When HfZrTiSe5S in Cm is calculated with HSE06+D3(BJ) (remark: doubtful: the cell and its end members may not have kept one structure), the energy relative to the composition-weighted average of HfZrTiS6 and HfZrTiSe6 in their Cm forms is 6.425 meV/atom.

We ran OFR2 on HfZrTiSe4S2 in Cm (remark: doubtful: it includes the strain energy of another functional's geometry) and found that its energy relative to the composition-weighted average of HfZrTiS6 and HfZrTiSe6 in their Cm forms is -3.983 meV/atom.